Simulation summary

* MgCu2O3 (Pmmn): r2SCAN meta-GGA E_form -1.5 eV/atom
* tetragonal VNi₅As (P4/mmm): vdW-DF2 E_form -0.1 eV/atom
* tetragonal CeCu₂Sn₂ (I4/mmm): PET-OMat-S (machine-learned potential) E_form -0.3 eV/atom
* K4ThO4 (C2/m): mBEEF (remark: doubtful: it includes the strain energy of another functional's geometry) E_form -2.3 eV/atom
* IrPtCu3Al5 (P4mm): BEEF-vdW E_form -0.5 eV/atom
* monoclinic samarium disulfide (P2₁/c): rVV10 E_form -1.8 eV/atom
* HgGa4As4Se (R3m): r²SCAN-L (remark: doubtful: it includes the strain energy of another functional's geometry) E_form -0.4 eV/atom
* monoclinic InGaSbAs (Cm): DFT (PBEsol) E_form -0.1 eV/atom
* trigonal Mg₄HfSiO₈ (P3m1): r2SCAN meta-GGA E_form -3.1 eV/atom
* orthorhombic V₃C (Pmmn): mBEEF (remark: doubtful: it includes the strain energy of another functional's geometry) E_form -0.3 eV/atom
* rhombohedral Na₂Sb₂SeS₃ (R3̄m): DFT-LDA (remark: doubtful: it includes the strain energy of another functional's geometry) E_form -0.8 eV/atom
* monoclinic Pb₃Se₄ (C2/m): DFT (PBEsol) E_form -0.3 eV/atom
* tetragonal Ti₅Ir (P4/mmm): r2SCAN meta-GGA E_form -0.3 eV/atom
* 4H-ZnSe (P63mc), started as P63mc (form 2): r2SCAN meta-GGA E_form -0.8 eV/atom [experimental value: ZnSe (F-43m): formation enthalpy -163 kJ/mol (298 K)]
* rhombohedral BaSrZr₂O₆ (R3m): DFT (PBEsol) E_form -3.4 eV/atom
* orthorhombic Y₂FeNiGe₄ (Amm2): DFT-LDA (remark: doubtful: it includes the strain energy of another functional's geometry) E_form -0.7 eV/atom